BaSrMg4 (F-43m)
functional: PBEsol
phonon-limited resistivity at 300 K: 38.9 μΩ cm

Ge7S2Se2Te3 (C2/m)
functional: r2SCAN
volume: 23.8 Å³ per atom

TlScGeCl6 (P312, No. 149)
functional: PBEsol
bulk modulus: 19 GPa

InRuBa2O6 (Fm-3m, No. 225)
functional: LDA
remark: not the ground state
magnetic moment: 0.30 μB per atom

RhLiS2 (P-3m1, No. 164)
functional: DD-r²SCANH
theoretical smallest direct gap: 1.833 eV

InGaAsSb (P3m1, No. 156), under biaxial strain of +0.75% in the (11-20) plane
functional: r2SCAN
strain normal to the (11-20) plane: -0.520 %

LuGeBi (Cmcm, No. 63)
functional: PBEsol
lowest optical phonon at the zone centre (negative if imaginary): 50.71 cm⁻¹

CuLa2CaBa (P4/mmm, No. 123)
functional: r2SCAN
resistivity times mean free path, ρλ (along c): 17.05 10⁻¹⁶ Ω m²